Calculated properties

F-43m LiZnN(110) on P42/mnm GeO2(100) by r²SCAN+rVV10 -> separation work 0.622 J/m2, minimum atom–atom distance between film and substrate 1.86 Å, interfacial dipole -1.43 eV
hexagonal cadmium sulfide (11-20) on tetragonal CuBSe2(110) by r²SCAN+rVV10 -> separation work 0.273 J/m2, minimum atom–atom distance between film and substrate 1.89 Å, interfacial dipole 0.0904 eV
cubic zinc sulfide (100) on cubic rubidium hydride (100) by r²SCAN+rVV10 -> separation work 0.719 J/m2, minimum atom–atom distance between film and substrate 1.61 Å, interfacial dipole 1.66 eV
P63/mmc SrAgP(10-12) on R-3m NaN3(01-12) by r²SCAN+rVV10 -> separation work 0.514 J/m2, minimum atom–atom distance between film and substrate 2.61 Å, interfacial dipole 0.713 eV
orthorhombic silver copper sulfide (110) on tetragonal copper indium diselenide (110), fit 2 by r²SCAN+rVV10 -> separation work 0.435 J/m2, minimum atom–atom distance between film and substrate 2.45 Å, interfacial dipole 0.388 eV
orthorhombic barium titanate (100) on cubic calcium telluride (100) by r²SCAN+rVV10 -> separation work 0.668 J/m2, minimum atom–atom distance between film and substrate 2.37 Å, interfacial dipole -0.310 eV
cubic tantalum(110) on monoclinic gadolinium tantalate (010) by r²SCAN+rVV10 (remark: this method failed a lab check: work of separation) -> separation work 1.80 J/m2
tetragonal indium(001) on tetragonal Gd2BiO2(103) by r²SCAN+rVV10 -> separation work 0.833 J/m2, minimum atom–atom distance between film and substrate 2.31 Å, work function difference (film minus the substrate) 0.261 eV
cubic molybdenum(110) on tetragonal TaRu(101) by r²SCAN+rVV10 -> separation work 5.83 J/m2, minimum atom–atom distance between film and substrate 2.72 Å, work function difference (film minus the substrate) 0.0118 eV
tetragonal Zr5Te4(110) on cubic calcium oxide (100) by r²SCAN+rVV10 (remark: this method failed a lab check: work of separation) -> separation work 0.641 J/m2
tetragonal CoPt(001) on orthorhombic nickel monosilicide (001) by r²SCAN+rVV10 -> separation work 4.19 J/m2, minimum atom–atom distance between film and substrate 2.20 Å, work function difference (film minus the substrate) -0.192 eV
tetragonal tin monoxide (001) on trigonal hafnium disulfide (0001) by r²SCAN+rVV10 -> separation work 0.259 J/m2, minimum atom–atom distance between film and substrate 3.61 Å, interfacial dipole -1.24 eV